Task: estimate the r²SCAN+rVV10 result for perovskite BaTiO$_3$ with 1 Bi and 1 K for Ba per 8 formula units (lowest arrangement found, stress-free, space group Cm) (remark: not checked against measurements; functionals give different space groups).
Answer: effective coordination number of K 12.0, maximum K displacement from the ideal position 0.09 angstrom, ⟨Bi–X⟩ bond length 2.370 angstrom, shortest Bi–X bond (X = any bonded atom) 2.303 angstrom, effective coordination number of Bi 5.3 and maximum Bi displacement from the ideal position 0.65 angstrom